{"compound": "LiInCl₂", "space_group": "P4/mmm, no. 123", "system": "using the LiAgCl₂ cell parameters", "method": "HSE06 hybrid DFT", "theoretical band gap [eV]": 1.7}